DFT results

## NaHSO4 in P21/c, monoclinic, p-type carriers
HSE06 + spin-orbit coupling results
remark: The holes are so heavy that they may hop rather than move in bands, which the calculation assumes
absolute Seebeck coefficient S(T = 600 K) at doping level N = 1e+18 cm⁻³: 834 uV/K
absolute Seebeck coefficient S(T = 600 K) at doping level N = 1e+19 cm⁻³: 635 uV/K
absolute Seebeck coefficient S(T = 600 K) at doping level N = 1e+20 cm⁻³: 436 uV/K
absolute Seebeck coefficient S(T = 600 K) at doping level N = 1e+21 cm⁻³: 235 uV/K

## YZnF5 (yttrium zinc fluoride) in C2/c, monoclinic, conduction electrons
HSE06 + spin-orbit coupling results
absolute Seebeck coefficient S(T = 600 K) at doping level N = 1e+18 cm⁻³: -512 uV/K
absolute Seebeck coefficient S(T = 600 K) at doping level N = 1e+19 cm⁻³: -316 uV/K
absolute Seebeck coefficient S(T = 600 K) at doping level N = 1e+20 cm⁻³: -137 uV/K

## ScAuGe (scandium gold germanide) in P63mc, hexagonal, conduction electrons
r2SCAN + spin-orbit coupling results
remark: The undoped crystal's own electrons and holes change the coefficient by 10 μV/K or more up to 10²¹ per cm³ at 300 K, up to 10²¹ at 600 K and up to 10²¹ at 900 K, and the second set's often at heavier doping and lower temperature too. Those values, of which some even have their sign reversed, hang on the overlap, and on giving electrons and holes the same relaxation time. r2SCAN can close a real gap. HSE06 gives these bands no gap
absolute Seebeck coefficient S(T = 600 K) at doping level N = 1e+18 cm⁻³: 4 uV/K
absolute Seebeck coefficient S(T = 600 K) at doping level N = 1e+19 cm⁻³: 3 uV/K
absolute Seebeck coefficient S(T = 600 K) at doping level N = 1e+20 cm⁻³: -3 uV/K
absolute Seebeck coefficient S(T = 600 K) at doping level N = 1e+21 cm⁻³: -47 uV/K

## MgSnTeO6 in P321, trigonal, conduction electrons
HSE06 + spin-orbit coupling results
absolute Seebeck coefficient S(T = 600 K) at doping level N = 1e+18 cm⁻³: -444 uV/K
absolute Seebeck coefficient S(T = 600 K) at doping level N = 1e+19 cm⁻³: -251 uV/K
absolute Seebeck coefficient S(T = 600 K) at doping level N = 1e+20 cm⁻³: -92 uV/K

## Ba(OH)2·H2O in Pmc21, orthorhombic, p-type carriers
r2SCAN + spin-orbit coupling results
absolute Seebeck coefficient S(T = 600 K) at doping level N = 1e+18 cm⁻³: 840 uV/K
absolute Seebeck coefficient S(T = 600 K) at doping level N = 1e+19 cm⁻³: 642 uV/K
absolute Seebeck coefficient S(T = 600 K) at doping level N = 1e+20 cm⁻³: 444 uV/K
absolute Seebeck coefficient S(T = 600 K) at doping level N = 1e+21 cm⁻³: 251 uV/K

## TaSbO4 in Pnna, orthorhombic, p-type carriers
HSE06 + spin-orbit coupling results
absolute Seebeck coefficient S(T = 600 K) at doping level N = 1e+18 cm⁻³: 760 uV/K
absolute Seebeck coefficient S(T = 600 K) at doping level N = 1e+19 cm⁻³: 562 uV/K
absolute Seebeck coefficient S(T = 600 K) at doping level N = 1e+20 cm⁻³: 363 uV/K
absolute Seebeck coefficient S(T = 600 K) at doping level N = 1e+21 cm⁻³: 164 uV/K

## AgCuGa2Te2Se2 in C2, monoclinic, conduction electrons
HSE06 + spin-orbit coupling results
absolute Seebeck coefficient S(T = 600 K) at doping level N = 1e+18 cm⁻³: -310 uV/K
absolute Seebeck coefficient S(T = 600 K) at doping level N = 1e+19 cm⁻³: -138 uV/K
absolute Seebeck coefficient S(T = 600 K) at doping level N = 1e+20 cm⁻³: -69 uV/K

## CaLa2PtO6 (calcium lanthanum platinum oxide) in P21/c, monoclinic, p-type carriers
HSE06 + spin-orbit coupling results
remark: The holes are so heavy that they may hop rather than move in bands, which the calculation assumes
absolute Seebeck coefficient S(T = 600 K) at doping level N = 1e+18 cm⁻³: 780 uV/K
absolute Seebeck coefficient S(T = 600 K) at doping level N = 1e+19 cm⁻³: 582 uV/K
absolute Seebeck coefficient S(T = 600 K) at doping level N = 1e+20 cm⁻³: 384 uV/K
absolute Seebeck coefficient S(T = 600 K) at doping level N = 1e+21 cm⁻³: 191 uV/K

## AgIn5Te8 (silver indium telluride) in P-42m, tetragonal, p-type carriers
r2SCAN + spin-orbit coupling results
remark: The undoped crystal's own electrons and holes change the coefficient by 10 μV/K or more up to 10¹⁸ per cm³ at 600 K and up to 10¹⁹ at 900 K, and the second set's often at heavier doping and lower temperature too. Those values, of which some even have their sign reversed, hang on the gap, and on giving electrons and holes the same relaxation time. r2SCAN usually makes a gap too narrow. HSE06 gives these bands a gap of 0.90 eV
absolute Seebeck coefficient S(T = 600 K) at doping level N = 1e+18 cm⁻³: 607 uV/K
absolute Seebeck coefficient S(T = 600 K) at doping level N = 1e+19 cm⁻³: 437 uV/K
absolute Seebeck coefficient S(T = 600 K) at doping level N = 1e+20 cm⁻³: 268 uV/K
absolute Seebeck coefficient S(T = 600 K) at doping level N = 1e+21 cm⁻³: 110 uV/K

## YbMg2Sb2 (ytterbium magnesium antimonide) in P-3m1, trigonal, p-type carriers
r2SCAN + spin-orbit coupling results
remark: The undoped crystal's own electrons and holes change the coefficient by 10 μV/K or more up to 10²¹ per cm³ at 300 K, up to 10²¹ at 600 K and up to 10²¹ at 900 K, and the second set's often at heavier doping and lower temperature too. Those values, of which some even have their sign reversed, hang on the overlap, and on giving electrons and holes the same relaxation time. r2SCAN can close a real gap. HSE06 gives these bands a gap of 0.65 eV; The holes are so heavy that they may hop rather than move in bands, which the calculation assumes
absolute Seebeck coefficient S(T = 600 K) at doping level N = 1e+18 cm⁻³: -76 uV/K
absolute Seebeck coefficient S(T = 600 K) at doping level N = 1e+19 cm⁻³: -76 uV/K
absolute Seebeck coefficient S(T = 600 K) at doping level N = 1e+20 cm⁻³: -78 uV/K
absolute Seebeck coefficient S(T = 600 K) at doping level N = 1e+21 cm⁻³: -88 uV/K

## beta-TeO2, p-type carriers
HSE06 + spin-orbit coupling results
absolute Seebeck coefficient S(T = 600 K) at doping level N = 1e+18 cm⁻³: 596 uV/K
absolute Seebeck coefficient S(T = 600 K) at doping level N = 1e+19 cm⁻³: 399 uV/K
absolute Seebeck coefficient S(T = 600 K) at doping level N = 1e+20 cm⁻³: 209 uV/K
absolute Seebeck coefficient S(T = 600 K) at doping level N = 1e+21 cm⁻³: 65 uV/K

## Sr3YRhO6 (strontium yttrium rhodium oxide) in R-3c, rhombohedral, p-type carriers
HSE06 + spin-orbit coupling results
remark: The holes are so heavy that they may hop rather than move in bands, which the calculation assumes
absolute Seebeck coefficient S(T = 600 K) at doping level N = 1e+18 cm⁻³: 802 uV/K
absolute Seebeck coefficient S(T = 600 K) at doping level N = 1e+19 cm⁻³: 603 uV/K
absolute Seebeck coefficient S(T = 600 K) at doping level N = 1e+20 cm⁻³: 405 uV/K
absolute Seebeck coefficient S(T = 600 K) at doping level N = 1e+21 cm⁻³: 207 uV/K

## CsC2N5 in C2/c, electrons
HSE06 + spin-orbit coupling results
absolute Seebeck coefficient S(T = 600 K) at doping level N = 1e+18 cm⁻³: -750 uV/K
absolute Seebeck coefficient S(T = 600 K) at doping level N = 1e+19 cm⁻³: -552 uV/K
absolute Seebeck coefficient S(T = 600 K) at doping level N = 1e+20 cm⁻³: -354 uV/K
absolute Seebeck coefficient S(T = 600 K) at doping level N = 1e+21 cm⁻³: -156 uV/K

## Lu2Ta2O7 (lutetium tantalum oxide) in Fd-3m, cubic, conduction electrons
HSE06 + spin-orbit coupling results
absolute Seebeck coefficient S(T = 600 K) at doping level N = 1e+18 cm⁻³: 26 uV/K
absolute Seebeck coefficient S(T = 600 K) at doping level N = 1e+19 cm⁻³: 22 uV/K
absolute Seebeck coefficient S(T = 600 K) at doping level N = 1e+20 cm⁻³: -14 uV/K
absolute Seebeck coefficient S(T = 600 K) at doping level N = 1e+21 cm⁻³: -102 uV/K

## C6H18O8P2Zn in C2/c, monoclinic, p-type carriers
r2SCAN + spin-orbit coupling results
absolute Seebeck coefficient S(T = 600 K) at doping level N = 1e+18 cm⁻³: 750 uV/K
absolute Seebeck coefficient S(T = 600 K) at doping level N = 1e+19 cm⁻³: 551 uV/K
absolute Seebeck coefficient S(T = 600 K) at doping level N = 1e+20 cm⁻³: 352 uV/K
absolute Seebeck coefficient S(T = 600 K) at doping level N = 1e+21 cm⁻³: 149 uV/K

## defect chalcopyrite HgGa2Te4, p-type carriers
HSE06 + spin-orbit coupling results
absolute Seebeck coefficient S(T = 600 K) at doping level N = 1e+18 cm⁻³: 504 uV/K
absolute Seebeck coefficient S(T = 600 K) at doping level N = 1e+19 cm⁻³: 317 uV/K
absolute Seebeck coefficient S(T = 600 K) at doping level N = 1e+20 cm⁻³: 174 uV/K
absolute Seebeck coefficient S(T = 600 K) at doping level N = 1e+21 cm⁻³: 70 uV/K

## Sc2O2S in P63/mmc, hexagonal, p-type carriers
HSE06 + spin-orbit coupling results
absolute Seebeck coefficient S(T = 600 K) at doping level N = 1e+18 cm⁻³: 672 uV/K
absolute Seebeck coefficient S(T = 600 K) at doping level N = 1e+19 cm⁻³: 474 uV/K
absolute Seebeck coefficient S(T = 600 K) at doping level N = 1e+20 cm⁻³: 281 uV/K
absolute Seebeck coefficient S(T = 600 K) at doping level N = 1e+21 cm⁻³: 105 uV/K

## BaLaCuTe2Se in Cmcm, holes
r2SCAN + spin-orbit coupling results
remark: The undoped crystal's own electrons and holes change the coefficient by 10 μV/K or more up to 10¹⁸ per cm³ at 900 K, and the second set's often at heavier doping and lower temperature too. Those values hang on the gap, and on giving electrons and holes the same relaxation time. r2SCAN usually makes a gap too narrow. HSE06 gives these bands a gap of 1.22 eV
absolute Seebeck coefficient S(T = 600 K) at doping level N = 1e+18 cm⁻³: 587 uV/K
absolute Seebeck coefficient S(T = 600 K) at doping level N = 1e+19 cm⁻³: 391 uV/K
absolute Seebeck coefficient S(T = 600 K) at doping level N = 1e+20 cm⁻³: 210 uV/K
absolute Seebeck coefficient S(T = 600 K) at doping level N = 1e+21 cm⁻³: 79 uV/K

## diopside (CaMgSi2O6), p-type carriers
r2SCAN + spin-orbit coupling results
absolute Seebeck coefficient S(T = 600 K) at doping level N = 1e+18 cm⁻³: 790 uV/K
absolute Seebeck coefficient S(T = 600 K) at doping level N = 1e+19 cm⁻³: 592 uV/K
absolute Seebeck coefficient S(T = 600 K) at doping level N = 1e+20 cm⁻³: 394 uV/K
absolute Seebeck coefficient S(T = 600 K) at doping level N = 1e+21 cm⁻³: 201 uV/K

## Rb3Er(PO4)2 in P-3m1, trigonal, p-type carriers
HSE results
remark: The holes are so heavy that they may hop rather than move in bands, which the calculation assumes
absolute Seebeck coefficient S(T = 600 K) at doping level N = 1e+18 cm⁻³: 839 uV/K
absolute Seebeck coefficient S(T = 600 K) at doping level N = 1e+19 cm⁻³: 640 uV/K
absolute Seebeck coefficient S(T = 600 K) at doping level N = 1e+20 cm⁻³: 442 uV/K
absolute Seebeck coefficient S(T = 600 K) at doping level N = 1e+21 cm⁻³: 242 uV/K

## Cs3B6H12S4Br in P63mc, electrons
r2SCAN + spin-orbit coupling results
absolute Seebeck coefficient S(T = 600 K) at doping level N = 1e+18 cm⁻³: -755 uV/K
absolute Seebeck coefficient S(T = 600 K) at doping level N = 1e+19 cm⁻³: -557 uV/K
absolute Seebeck coefficient S(T = 600 K) at doping level N = 1e+20 cm⁻³: -359 uV/K
absolute Seebeck coefficient S(T = 600 K) at doping level N = 1e+21 cm⁻³: -166 uV/K

## wurtzite GaP, conduction electrons
HSE06 + spin-orbit coupling results
absolute Seebeck coefficient S(T = 600 K) at doping level N = 1e+18 cm⁻³: -699 uV/K
absolute Seebeck coefficient S(T = 600 K) at doping level N = 1e+19 cm⁻³: -501 uV/K
absolute Seebeck coefficient S(T = 600 K) at doping level N = 1e+20 cm⁻³: -305 uV/K
absolute Seebeck coefficient S(T = 600 K) at doping level N = 1e+21 cm⁻³: -122 uV/K

## Sr2Bi3 in Pnna, electrons
HSE06 + spin-orbit coupling results
absolute Seebeck coefficient S(T = 600 K) at doping level N = 1e+18 cm⁻³: -11 uV/K
absolute Seebeck coefficient S(T = 600 K) at doping level N = 1e+19 cm⁻³: -11 uV/K
absolute Seebeck coefficient S(T = 600 K) at doping level N = 1e+20 cm⁻³: -11 uV/K
absolute Seebeck coefficient S(T = 600 K) at doping level N = 1e+21 cm⁻³: -8 uV/K

## Li2PtH2 in Immm, electrons
HSE06 + spin-orbit coupling results
absolute Seebeck coefficient S(T = 600 K) at doping level N = 1e+18 cm⁻³: 11 uV/K
absolute Seebeck coefficient S(T = 600 K) at doping level N = 1e+19 cm⁻³: 12 uV/K
absolute Seebeck coefficient S(T = 600 K) at doping level N = 1e+20 cm⁻³: 12 uV/K
absolute Seebeck coefficient S(T = 600 K) at doping level N = 1e+21 cm⁻³: 15 uV/K

## Ba2NCl in R-3m, rhombohedral, p-type carriers
r2SCAN + spin-orbit coupling results
remark: The undoped crystal's own electrons and holes change the coefficient by 10 μV/K or more up to 10¹⁸ per cm³ at 900 K, and the second set's often at heavier doping and lower temperature too. Those values hang on the gap, and on giving electrons and holes the same relaxation time. r2SCAN usually makes a gap too narrow. HSE06 gives these bands a gap of 1.88 eV
absolute Seebeck coefficient S(T = 600 K) at doping level N = 1e+18 cm⁻³: 780 uV/K
absolute Seebeck coefficient S(T = 600 K) at doping level N = 1e+19 cm⁻³: 582 uV/K
absolute Seebeck coefficient S(T = 600 K) at doping level N = 1e+20 cm⁻³: 384 uV/K
absolute Seebeck coefficient S(T = 600 K) at doping level N = 1e+21 cm⁻³: 191 uV/K

## Ca(SCN)2·2H2O in Pnma, holes
HSE06 + spin-orbit coupling results
absolute Seebeck coefficient S(T = 600 K) at doping level N = 1e+18 cm⁻³: 768 uV/K
absolute Seebeck coefficient S(T = 600 K) at doping level N = 1e+19 cm⁻³: 570 uV/K
absolute Seebeck coefficient S(T = 600 K) at doping level N = 1e+20 cm⁻³: 371 uV/K
absolute Seebeck coefficient S(T = 600 K) at doping level N = 1e+21 cm⁻³: 173 uV/K

## ordered Hg0.2Cd0.8Te in R3m, rhombohedral, conduction electrons
r2SCAN + spin-orbit coupling results
remark: The undoped crystal's own electrons and holes change the coefficient by 10 μV/K or more up to 10¹⁸ per cm³ at 900 K, and the second set's often at heavier doping and lower temperature too. Those values hang on the gap, and on giving electrons and holes the same relaxation time. r2SCAN usually makes a gap too narrow. HSE06 gives these bands a gap of 0.75 eV
absolute Seebeck coefficient S(T = 600 K) at doping level N = 1e+18 cm⁻³: -235 uV/K
absolute Seebeck coefficient S(T = 600 K) at doping level N = 1e+19 cm⁻³: -98 uV/K

## Ca6GeO8 in Fm-3m, cubic, conduction electrons
r2SCAN + spin-orbit coupling results
absolute Seebeck coefficient S(T = 600 K) at doping level N = 1e+18 cm⁻³: -474 uV/K
absolute Seebeck coefficient S(T = 600 K) at doping level N = 1e+19 cm⁻³: -279 uV/K
absolute Seebeck coefficient S(T = 600 K) at doping level N = 1e+20 cm⁻³: -110 uV/K

## ordered SrTe0.8Se0.2 in I4/mmm, tetragonal, conduction electrons
HSE06 + spin-orbit coupling results
absolute Seebeck coefficient S(T = 600 K) at doping level N = 1e+18 cm⁻³: -566 uV/K
absolute Seebeck coefficient S(T = 600 K) at doping level N = 1e+19 cm⁻³: -368 uV/K
absolute Seebeck coefficient S(T = 600 K) at doping level N = 1e+20 cm⁻³: -182 uV/K
absolute Seebeck coefficient S(T = 600 K) at doping level N = 1e+21 cm⁻³: -54 uV/K

## pyrite-type SiAs2 in Pa-3, electrons
r2SCAN + spin-orbit coupling results
remark: The undoped crystal's own electrons and holes change the coefficient by 10 μV/K or more up to 10²¹ per cm³ at 300 K, up to 10²¹ at 600 K and up to 10²¹ at 900 K, and the second set's often at heavier doping and lower temperature too. Those values, of which some even have their sign reversed, hang on the overlap, and on giving electrons and holes the same relaxation time. r2SCAN can close a real gap. HSE06 gives these bands no gap
absolute Seebeck coefficient S(T = 600 K) at doping level N = 1e+18 cm⁻³: 10 uV/K
absolute Seebeck coefficient S(T = 600 K) at doping level N = 1e+19 cm⁻³: 10 uV/K
absolute Seebeck coefficient S(T = 600 K) at doping level N = 1e+20 cm⁻³: 10 uV/K
absolute Seebeck coefficient S(T = 600 K) at doping level N = 1e+21 cm⁻³: 5 uV/K

## SrGaSbO5 in C2/c, monoclinic, p-type carriers
r2SCAN + spin-orbit coupling results
absolute Seebeck coefficient S(T = 600 K) at doping level N = 1e+18 cm⁻³: 771 uV/K
absolute Seebeck coefficient S(T = 600 K) at doping level N = 1e+19 cm⁻³: 573 uV/K
absolute Seebeck coefficient S(T = 600 K) at doping level N = 1e+20 cm⁻³: 374 uV/K
absolute Seebeck coefficient S(T = 600 K) at doping level N = 1e+21 cm⁻³: 176 uV/K

## LiLa2HO3 in Immm, holes
HSE06 + spin-orbit coupling results
absolute Seebeck coefficient S(T = 600 K) at doping level N = 1e+18 cm⁻³: 632 uV/K
absolute Seebeck coefficient S(T = 600 K) at doping level N = 1e+19 cm⁻³: 434 uV/K
absolute Seebeck coefficient S(T = 600 K) at doping level N = 1e+20 cm⁻³: 236 uV/K
absolute Seebeck coefficient S(T = 600 K) at doping level N = 1e+21 cm⁻³: 59 uV/K